| formula | space group | case | method | remark | result |
|---|---|---|---|---|---|
| CoRh5 | P-3m1, No. 164 | - | DFT (PBEsol) | - | electronic density of states near the Fermi level (within about 0.2 eV) 1.276 states/eV per atom; degree of spin polarisation around EF -6.96 %; Hill-averaged shear modulus GH 162.5 GPa; modulus of elasticity (Hill average) 408.5 GPa; elastic stiffness c11 532.2 GPa; elastic stiffness c12 174.1 GPa |
| SnTiZr(10-10) | P-62m, No. 189 | 19.3 Å thin film | DFT (r2SCAN) | - | specific surface energy 2.0 J m-2 |
| ordered In0.75Ga0.25Te0.5Se0.5 | Pm, No. 6 | ultrathin sheet, 1 monolayer | r²SCAN+D3(BJ) | doubtful | electron affinity χ 4.3 eV |
| ordered MoGe0.5Si1.5 | P4mm, No. 99 | - | MACE-MPA-0 (machine-learned potential) | - | elastic stiffness c44 144.8 GPa; ν (Hill average) 0.207; longitudinal sound velocity vl (polycrystalline) 7.909 km s⁻¹; polycrystalline transverse sound velocity 4.808 km s⁻¹; Debye temperature (elastic) 656.4 K |